Calculated properties

At the DFT (PBE) level, Sr2ZrSnO6 [P4mm] (remark: doubtful) shows a hole conductivity effective mass (directional harmonic mean) of 1.400 m_e. At the r2SCAN meta-GGA level, ordered Zr1.5Ti0.5O3Se [Pm] (at 3 GPa) (remark: doubtful) shows a hole conductivity effective mass (directional harmonic mean) of 0.607 m_e. At the DFT (PBE) level, HfO2 [P42/nmc] (+4.5% biaxial strain in the (001) plane) (remark: doubtful) shows a hole conductivity effective mass (directional harmonic mean) of 1.313 m_e. According to DFT (PBE), ordered Mg0.25Cd0.75S0.75Se0.25 [R3m] has a hole conductivity effective mass (directional harmonic mean) of 0.385 m_e. According to DFT (PBEsol), Pb2TiSnO6 [I4mm] has a hole conductivity effective mass (directional harmonic mean) of 0.615 m_e. At the r2SCAN+D3(BJ) level, SrAl2ZrO6 [P4/mmm] (at 6 GPa) shows a hole conductivity effective mass (directional harmonic mean) of 0.802 m_e. According to DFT (PBEsol), In3GaAl2As6 [P3m1] (on the lattice of In3GaAl2P6) has a hole conductivity effective mass (directional harmonic mean) of 0.144 m_e. At the DFT (PBEsol) level, ScPb2BiO6 [Fm-3m] (remark: doubtful) shows a hole conductivity effective mass (directional harmonic mean) of 1.555 m_e. According to PBE+U, ordered SnSr0.5Ca0.5Ti2O6 [I4/mmm] has a hole conductivity effective mass (directional harmonic mean) of 0.884 m_e. According to r2SCAN meta-GGA, PbZrO2Se [P4/mmm] (at 15 GPa) (remark: doubtful: the cell may not be fully relaxed) has a hole conductivity effective mass (directional harmonic mean) of 0.161 m_e. At the RPBE+U level, ZnSiN2 [R3m] shows a hole conductivity effective mass (directional harmonic mean) of 0.671 m_e. According to GLLB-SC, Y3CF5 [P-62m] (remark: doubtful) has a hole conductivity effective mass (directional harmonic mean) of 0.789 m_e. At the DFT-LDA level, Si2CO6 [C2] (-1% biaxial strain in the (001) plane) shows a hole conductivity effective mass (directional harmonic mean) of 2.857 m_e, an energy difference ΔE with respect to the unstrained lattice of 1.297 meV per atom and an average of the two in-plane principal stresses (tension taken as positive) of -1.645 GPa. At the optB88-vdW level, ordered W0.75Mo0.25S0.25Se1.75 [P3m1] (+1% biaxial strain in the (0001) plane) shows a hole conductivity effective mass (directional harmonic mean) of 0.932 m_e. At the DFT (PBEsol) level, SrPbHfTiO6 [I-4] (-1% biaxial strain in the (100) plane) (remark: doubtful) shows a hole conductivity effective mass (directional harmonic mean) of 1.265 m_e. According to PBE+rVV10L, PbSiN2 [P3m1] (-0.5% biaxial strain in the (0001) plane) has a hole conductivity effective mass (directional harmonic mean) of 0.415 m_e. At the PBE+D4 level, SrZnAsF [P4/nmm] shows a hole conductivity effective mass (directional harmonic mean) of 0.348 m_e. According to DFT (PBEsol), CsRbSiBrI5 [Imm2] (+1.6% biaxial strain in the (001) plane) (remark: doubtful: the gap is so narrow that the bands may be inverted) has a hole conductivity effective mass (directional harmonic mean) of 0.731 m_e. At the r2SCAN meta-GGA level, YSc2InN4 [R3m] (-2.4% biaxial strain in the (0001) plane) shows a hole conductivity effective mass (directional harmonic mean) of 0.420 m_e. At the PW91 level, PbGe3Si2N8 [Pm] (-2.4% uniaxial strain along [010]) (remark: doubtful) shows a hole conductivity effective mass (directional harmonic mean) of 3.917 m_e. According to DFT (PBEsol), Sc2AlGaSiO8 [Cm] (+2% biaxial strain in the (010) plane, other dimensions held) (remark: doubtful) has a hole conductivity effective mass (directional harmonic mean) of 2.252 m_e. At the DFT (PBE) level, Mg5S4Te [I-4m2] shows a hole conductivity effective mass (directional harmonic mean) of 0.631 m_e. At the DFT (PBE) level, Na3VAs2Cl2 [Fmm2] (at 1 GPa) shows a hole conductivity effective mass (directional harmonic mean) of 0.405 m_e. According to mBJ, AlB2N3 [Imm2] (+2.25% shear strain between [010] and [001]) has a hole conductivity effective mass (directional harmonic mean) of 0.808 m_e. At the PW91 level, ordered Hf0.25Zr0.5Ti0.25O2 [Cm] (at 12 GPa) shows a hole conductivity effective mass (directional harmonic mean) of 2.687 m_e. At the GFN1-xTB (tight binding) level, ordered W0.5Mo0.5S1.75Se0.25 [Pm] (-3% uniaxial strain along [010], other dimensions held) shows a hole conductivity effective mass (directional harmonic mean) of 0.961 m_e, an energy difference ΔE with respect to the unstrained lattice of 9.457 meV per atom and an applied uniaxial stress (σ > 0 for tension) of -5.997 GPa. According to DFT (PBE), ordered InGa0.5Al0.5S3 [Cm] has a hole conductivity effective mass (directional harmonic mean) of 1.218 m_e. According to r2SCAN meta-GGA, LuGa2AlO6 [R3] has a hole conductivity effective mass (directional harmonic mean) of 2.037 m_e. At the DFT-LDA level, In3Ga2AlP6 [Cm] (+2.25% biaxial strain in the (001) plane) shows a hole conductivity effective mass (directional harmonic mean) of 0.182 m_e, an energy difference ΔE with respect to the unstrained lattice of 8.088 meV per atom and an average of the two in-plane principal stresses (tension taken as positive) of 2.574 GPa. According to DFT (PBEsol), ordered InGa0.5Al0.5O3 [Cm] (+1% biaxial strain in the (001) plane) has a hole conductivity effective mass (directional harmonic mean) of 2.622 m_e, an energy difference ΔE with respect to the unstrained lattice of 1.447 meV per atom and an average of the two in-plane principal stresses (tension taken as positive) of 2.218 GPa. According to r2SCAN meta-GGA, Sn2Ge2SeTe3 [Cm] (+1.5% uniaxial strain along [001]) has a hole conductivity effective mass (directional harmonic mean) of 0.282 m_e. According to WC, InAlO3 [R3m] has a hole conductivity effective mass (directional harmonic mean) of 4.243 m_e.